Calculated properties

monoclinic Cu8Rb3S6 (space group C2/m)
functional: PET-MAD corrected by r²SCAN, by classical dynamics
activation energy for Cu diffusion in the perfect crystal from MD with a DFT-corrected potential: 0.64 eV